* trigonal PbSiGe2 (P3m1, #156): GGA-PBEsol DOS within ~0.2 eV of EF 0.135 states/eV per atom
* monoclinic Te2SiO6 (P21/c, #14): SevenNet-l3i5 (machine-learned potential) B0 37 GPa